Calculations on Rb2PbCd2Te4 (space group C2/m) with r2SCAN+rVV10 yield a shortest Cd–Te bond length of 2.76 Å, a shortest Pb–Te bond length of 3.26 Å and a shortest Rb–Te bond length of 3.72 Å.